Simulation summary

formula	space group	theory	result
orthorhombic Sc5Bi2	Cmcm	r2SCAN meta-GGA	⟨V_Bader⟩(Sc) 17.0 Å^3; ⟨V_Bader⟩(Bi) 42.1 Å^3
hexagonal TaV2InC2	P63/mmc	r2SCAN meta-GGA	⟨V_Bader⟩(Ta) 10.7 Å^3; ⟨V_Bader⟩(V) 10.3 Å^3; ⟨V_Bader⟩(In) 22.3 Å^3; ⟨V_Bader⟩(C) 11.4 Å^3
Cs3La2YTe6	C2/m	r²SCAN+rVV10	⟨V_Bader⟩(Cs) 40.8 Å^3; ⟨V_Bader⟩(La) 23.9 Å^3; ⟨V_Bader⟩(Y) 17.0 Å^3; ⟨V_Bader⟩(Te) 51.7 Å^3
orthorhombic SrFe2Al10	Cmcm	r2SCAN meta-GGA	⟨V_Bader⟩(Sr) 17.0 Å^3; ⟨V_Bader⟩(Fe) 23.4 Å^3; ⟨V_Bader⟩(Al) 14.6 Å^3